Calculated properties

amorphous oxide with a metal composition of In:Ga:Zn = 5:1:3, O atom (bonded to 4 In at 2.11 to 2.21 Å), pristine structure from quench run 5 by r2SCAN with semicore states (remark: such values missed their lab check; a learned potential made the glass) -> quadrupole coupling C_Q of ¹⁷O 2.26 MHz
amorphous In-Ga-Zn oxide (In:Ga:Zn = 1:4:1), O atom (bonded to 1 In and 2 Ga; 2.82 Å from the defect) at an O vacancy holding one H (charge -1; as H on metal; the missing O was bonded to 3 Ga; nearest metals Ga at 1.5 Å, Ga at 2.1 Å, Ga at 2.4 Å, Ga at 3.7 Å and Ga at 3.8 Å) by r²SCAN (remark: such values missed their lab check; a learned potential made the glass; metals trap two of the electrons, and in HSE06 such forms are almost never as stable as charge +1) -> quadrupole coupling C_Q of ¹⁷O 5.23 MHz, field-gradient asymmetry η 0.30
amorphous In-Ga-Zn oxide (In:Ga:Zn = 2:3:1), O atom (bonded to 1 In, 1 Ga and 2 Zn; to 1 In, 1 Ga and 1 Zn without the defect; 3.99 Å from the defect) at interstitial H (charge -1; as a hydroxyl; nearest metals Zn at 2.3 Å, Ga at 2.5 Å, In at 2.7 Å, In at 3.0 Å and Ga at 3.1 Å) by LAK on r2SCAN geometries (remark: such values missed their lab check; a learned potential made the glass; it may ionize in a larger cell; metals trap two of the electrons, and in HSE06 such forms are almost never as stable as charge +1; includes a lasting rearrangement of the glass; the sign means little, as η is near 1) -> quadrupole coupling C_Q of ¹⁷O 2.66 MHz
amorphous Ga-Zn-O with Ga:Zn = 5:1, O atom (bonded to 3 Ga; 3.66 Å from the defect) at an O vacancy (charge +2; the missing O was bonded to 2 Ga and 1 Zn; nearest metals Ga at 1.6 Å, Ga at 2.4 Å, Zn at 2.8 Å, Ga at 3.4 Å and Ga at 3.6 Å) by HSE06 on r2SCAN geometries (remark: such values missed their lab check; a learned potential made the glass) -> quadrupole coupling C_Q of ¹⁷O 4.99 MHz
amorphous oxide with a metal composition of In:Ga:Zn = 1:2:1, O atom (bonded to 2 Ga; to 1 In and 2 Ga without the defect; 1.99 Å from the defect) at interstitial H (charge -1; as a hydroxyl; nearest metals Zn at 2.5 Å, Ga at 2.5 Å, Ga at 2.6 Å, Zn at 2.9 Å and Ga at 3.1 Å) by HSE06 on r2SCAN geometries (remark: such values missed their lab check; a learned potential made the glass; it may ionize in a larger cell; metals trap two of the electrons, and in HSE06 such forms are almost never as stable as charge +1; includes a lasting rearrangement of the glass) -> quadrupole coupling C_Q of ¹⁷O -6.25 MHz
amorphous In-Zn oxide (In:Zn = 5:1), O atom (bonded to 3 In; to 4 In without the defect; 2.84 Å from the defect) at an O vacancy holding one H (charge +1; as H on metal; the missing O was bonded to 2 In and 1 Zn; nearest metals Zn at 1.9 Å, In at 2.2 Å, In at 2.6 Å, Zn at 2.7 Å and In at 3.3 Å) by r²SCAN (remark: such values missed their lab check; a learned potential made the glass; includes a lasting rearrangement of the glass) -> quadrupole coupling C_Q of ¹⁷O 3.31 MHz, field-gradient asymmetry η 0.58
amorphous oxide with a metal composition of In:Ga:Zn = 1:3:6, O atom (bonded to 1 In, 1 Ga and 1 Zn; 3.14 Å from the defect) at an O vacancy holding one H (charge +1; as H on metal; the missing O was bonded to 1 In, 1 Ga and 2 Zn; nearest metals Zn at 1.9 Å, Zn at 2.0 Å, Ga at 2.4 Å, In at 2.4 Å and Zn at 2.9 Å) by LAK on r2SCAN geometries (remark: such values missed their lab check; a learned potential made the glass) -> quadrupole coupling C_Q of ¹⁷O 3.18 MHz
amorphous Ga-Zn-O with Ga:Zn = 2:1, O atom (bonded to 2 Ga and 1 Zn at 1.84 to 1.93 Å), pristine structure from quench run 5 by r2SCAN with semicore states (remark: such values missed their lab check; a learned potential made the glass) -> quadrupole coupling C_Q of ¹⁷O 4.39 MHz
amorphous Ga-Zn oxide (Ga:Zn = 1:2), O atom (bonded to 1 Ga and 3 Zn; 3.40 Å from the defect) at an O vacancy (charge +2; the missing O was bonded to 1 Ga and 3 Zn; nearest metals Zn at 2.1 Å, Ga at 2.3 Å, Zn at 2.5 Å, Zn at 2.7 Å and Zn at 2.9 Å) by r²SCAN (remark: such values missed their lab check; a learned potential made the glass; includes a lasting rearrangement of the glass) -> quadrupole coupling C_Q of ¹⁷O -2.29 MHz, field-gradient asymmetry η 0.76
amorphous In-Ga-Zn oxide (In:Ga:Zn = 2:1:3), O atom (bonded to 1 In and 2 Zn at 1.87 to 2.05 Å), defect-free, quenched sample 7 by r2SCAN with semicore states (remark: such values missed their lab check; a learned potential made the glass) -> quadrupole coupling C_Q of ¹⁷O 5.57 MHz
amorphous-phase In2O3, O atom (bonded to 3 In; 2.81 Å from the defect) at an O vacancy holding one H (charge +1; as H on metal; the missing O was bonded to 4 In; nearest metals In at 2.1 Å, In at 2.1 Å, In at 2.4 Å, In at 2.5 Å and In at 3.5 Å) by HSE06 on r2SCAN geometries (remark: such values missed their lab check; a learned potential made the glass) -> quadrupole coupling C_Q of ¹⁷O 5.56 MHz
amorphous In-Ga-O with In:Ga = 2:1, O atom (bonded to 3 In and 1 Ga; 3.91 Å from the defect) at an O vacancy (charge 0; the missing O was bonded to 2 In and 1 Ga; nearest metals Ga at 1.7 Å, In at 1.9 Å, In at 2.4 Å, In at 3.0 Å and Ga at 3.1 Å) by HSE06 on r2SCAN geometries (remark: such values missed their lab check; a learned potential made the glass) -> quadrupole coupling C_Q of ¹⁷O 1.78 MHz
amorphous In-Zn oxide (In:Zn = 1:2), O atom (bonded to 1 In and 3 Zn at 1.96 to 2.21 Å), defect-free, quenched sample 5 by r2SCAN with semicore states (remark: such values missed their lab check; a learned potential made the glass) -> quadrupole coupling C_Q of ¹⁷O -1.87 MHz
amorphous In-Ga-O with In:Ga = 1:2, O atom (bonded to 3 Ga; 2.92 Å from the defect) at interstitial H (charge +1; as a hydroxyl; nearest metals Ga at 2.6 Å, Ga at 2.6 Å, Ga at 2.7 Å, Ga at 3.1 Å and In at 3.3 Å) by r²SCAN (remark: such values missed their lab check; a learned potential made the glass; includes a lasting rearrangement of the glass) -> quadrupole coupling C_Q of ¹⁷O 5.26 MHz, field-gradient asymmetry η 0.57
amorphous In-Zn-O with In:Zn = 2:1, O atom (bonded to 3 In at 2.09 to 2.11 Å), pristine structure from quench run 4 by r2SCAN with semicore states (remark: such values missed their lab check; a learned potential made the glass) -> quadrupole coupling C_Q of ¹⁷O 4.46 MHz
amorphous oxide with a metal composition of In:Ga:Zn = 3:1:2, O atom (bonded to 3 In and 1 Zn; 2.92 Å from the defect) at an O vacancy holding two H (charge 0; as two H on metals; the missing O was bonded to 4 In; nearest metals In at 2.1 Å, In at 2.2 Å, In at 2.5 Å, In at 2.5 Å and Ga at 3.6 Å) by LAK on r2SCAN geometries (remark: such values missed their lab check; a learned potential made the glass; the sign means little, as η is near 1) -> quadrupole coupling C_Q of ¹⁷O 2.55 MHz
amorphous In-Ga-Zn oxide (In:Ga:Zn = 3:2:1), O atom (bonded to 2 In and 1 Ga at 1.84 to 2.15 Å), defect-free, quenched sample 3 by LAK on r2SCAN geometries (remark: such values missed their lab check; a learned potential made the glass) -> quadrupole coupling C_Q of ¹⁷O 4.22 MHz
amorphous In-Ga-O with In:Ga = 1:5, O atom (of a hydroxyl; neighbours Ga at 1.93 Å (which has 4 O), In at 2.16 Å (6 O); H at 0.979 Å; 0.98 Å from the defect) at interstitial H (charge -1; as a hydroxyl; nearest metals In at 2.5 Å, Ga at 2.6 Å, Ga at 2.6 Å, In at 3.0 Å and Ga at 3.2 Å) by HSE06 on r2SCAN geometries (remark: such values missed their lab check; a learned potential made the glass; metals trap two of the electrons, and in HSE06 such forms are almost never as stable as charge +1) -> quadrupole coupling C_Q of ¹⁷O 6.59 MHz, field-gradient asymmetry η 0.64
amorphous In-Ga oxide (In:Ga = 1:1), O atom (bonded to 2 In and 1 Ga; to 2 In and 2 Ga without the defect; 1.69 Å from the defect) at an O vacancy (charge +2; the missing O was bonded to 2 In and 1 Ga; nearest metals In at 1.9 Å, In at 2.3 Å, Ga at 2.6 Å, Ga at 3.1 Å and In at 3.2 Å) by r²SCAN (remark: such values missed their lab check; a learned potential made the glass) -> quadrupole coupling C_Q of ¹⁷O -1.63 MHz, field-gradient asymmetry η 0.53
amorphous Ga-Zn-O with Ga:Zn = 1:5, O atom (bonded to 4 Zn at 1.94 to 1.99 Å), pristine structure from quench run 7 by r2SCAN with semicore states (remark: such values missed their lab check; a learned potential made the glass) -> quadrupole coupling C_Q of ¹⁷O 2.08 MHz
amorphous oxide with a metal composition of In:Ga:Zn = 5:1:6, O atom (bonded to 1 In, 1 Ga and 2 Zn; 2.98 Å from the defect) at an O vacancy (charge 0; the missing O was bonded to 4 Zn; nearest metals Zn at 1.6 Å, Zn at 1.6 Å, Zn at 1.7 Å, Zn at 2.1 Å and Ga at 3.5 Å) by HSE06 on r2SCAN geometries (remark: such values missed their lab check; a learned potential made the glass) -> quadrupole coupling C_Q of ¹⁷O 2.15 MHz
amorphous Ga-Zn-O with Ga:Zn = 1:1, O atom (bonded to 1 Ga and 2 Zn; 3.15 Å from the defect) at an O vacancy holding one H (charge -1; as H on metal; the missing O was bonded to 1 Ga and 3 Zn; nearest metals Zn at 1.7 Å, Zn at 1.9 Å, Ga at 2.2 Å, Zn at 2.6 Å and Ga at 3.2 Å) by HSE06 on r2SCAN geometries (remark: such values missed their lab check; a learned potential made the glass; metals trap two of the electrons) -> quadrupole coupling C_Q of ¹⁷O 4.88 MHz
amorphous oxide with a metal composition of In:Ga:Zn = 1:1:4, O atom (bonded to 4 Zn at 1.94 to 1.99 Å), pristine structure from quench run 6 by r2SCAN with semicore states (remark: such values missed their lab check; a learned potential made the glass; the sign means little, as η is near 1) -> quadrupole coupling C_Q of ¹⁷O -2.01 MHz
amorphous In-Ga-O with In:Ga = 3:1, O atom (bonded to 4 In; to 3 In without the defect; 3.42 Å from the defect) at interstitial H (charge -1; as H on metal; nearest metals In at 1.9 Å, In at 1.9 Å, In at 2.4 Å, In at 3.1 Å and In at 3.2 Å) by LAK on r2SCAN geometries (remark: such values missed their lab check; a learned potential made the glass; usually not the lowest form at this charge) -> quadrupole coupling C_Q of ¹⁷O 3.24 MHz